AlIrSe₃ [Pnma]
functional: r2SCAN+rVV10
total magnetic moment per atom: 0.00 Bohr magnetons per atom

Rh₃VO₆ [R3]
functional: r2SCAN+U
remark: the magnetic order is undecided
total magnetic moment per atom: 0.20 Bohr magnetons per atom

K₅Cu₃O₄ [P2₁]
functional: r2SCAN+U
total magnetic moment per atom: 0.00 Bohr magnetons per atom

rubidium dimolybdate [P3̄m1]
functional: DFT (r2SCAN)
total magnetic moment per atom: 0.00 Bohr magnetons per atom

Li₃SnTe [P4/nmm]
functional: DFT-PBEsol
total magnetic moment per atom: 0.00 Bohr magnetons per atom

TaMo₃ [Immm]
functional: DFT (r2SCAN)
total magnetic moment per atom: 0.00 Bohr magnetons per atom

Bi₆RuO₁₂ [P1̄]
functional: DFT (r2SCAN)
total magnetic moment per atom: 0.00 Bohr magnetons per atom

MgSn₃Sb₃Te [Pm3̄m]
functional: r2SCAN+rVV10
total magnetic moment per atom: 0.00 Bohr magnetons per atom

Ag₂CdGeS₄ [P4̄2m]
functional: DFT (r2SCAN)
total magnetic moment per atom: 0.00 Bohr magnetons per atom

Sn₄Sb [P3̄m1]
functional: DFT (r2SCAN)
total magnetic moment per atom: 0.00 Bohr magnetons per atom

indium(I) selenide [P3̄m1]
functional: r2SCAN+rVV10
total magnetic moment per atom: 0.00 Bohr magnetons per atom

cubic perovskite CsAuBr₃
functional: rev-vdW-DF2
total magnetic moment per atom: 0.00 Bohr magnetons per atom

Sm₆BeI₁₂ [R3̄]
functional: DFT (r2SCAN)
remark: 4f moments left out
total magnetic moment per atom: 0.00 Bohr magnetons per atom

Li₂SnSiTe₄ [I4̄2m]
functional: DFT (r2SCAN)
total magnetic moment per atom: 0.00 Bohr magnetons per atom

Y₆Al₂O [Fm3̄m]
functional: DFT-PBEsol
total magnetic moment per atom: 0.00 Bohr magnetons per atom

SrCaScN₂ [P3m1]
functional: DFT (r2SCAN)
total magnetic moment per atom: 0.00 Bohr magnetons per atom

Sr₆Ni₅O₁₅ [R3̄]
functional: r2SCAN+U
remark: the magnetic order is undecided
total magnetic moment per atom: 0.08 Bohr magnetons per atom

Mg₃ZrNi₈Ga₃Ge [Pm3̄m]
functional: DFT (r2SCAN)
remark: the magnetic order is undecided
total magnetic moment per atom: 0.00 Bohr magnetons per atom

Tb₂Co₂GeC [Immm]
functional: DFT (r2SCAN)
remark: 4f moments left out
total magnetic moment per atom: 0.00 Bohr magnetons per atom

NbMoO₄ [P2₁2₁2₁]
functional: r2SCAN+U
total magnetic moment per atom: 0.00 Bohr magnetons per atom

Lu₃AsSeS [Imm2]
functional: r2SCAN+rVV10
total magnetic moment per atom: 0.00 Bohr magnetons per atom

CaMnAlF₇ [P2/m]
functional: DFT-PBEsol
total magnetic moment per atom: 0.00 Bohr magnetons per atom

Tl₃Al₅As₈ [P4̄]
functional: r2SCAN+rVV10
total magnetic moment per atom: 0.00 Bohr magnetons per atom

ZnHfN₂ [P3m1]
functional: hybrid DFT (HSE06)
total magnetic moment per atom: 0.00 Bohr magnetons per atom

YAlH₆ [R3̄m]
functional: r2SCAN+rVV10
total magnetic moment per atom: 0.00 Bohr magnetons per atom

Tm4PtAl [F-43m]
functional: DFT (r2SCAN)
remark: 4f moments left out
total magnetic moment per atom: 0.00 Bohr magnetons per atom

SrSnO3 [R-3]
functional: r2SCAN+rVV10
total magnetic moment per atom: 0.00 Bohr magnetons per atom

chalcopyrite silver indium telluride
functional: DFT (r2SCAN)
total magnetic moment per atom: 0.00 Bohr magnetons per atom

ZrTiTe₃ [R3̄]
functional: DFT (r2SCAN)
remark: the magnetic order is undecided
total magnetic moment per atom: 0.00 Bohr magnetons per atom

ZnSiO3 [P21]
functional: DFT (r2SCAN)
total magnetic moment per atom: 0.00 Bohr magnetons per atom

Zn₇O₆S [R3]
functional: DFT (r2SCAN)
total magnetic moment per atom: 0.00 Bohr magnetons per atom

LuNi₇O₁₂ [Im3̄]
functional: DFT (r2SCAN)
total magnetic moment per atom: 0.35 Bohr magnetons per atom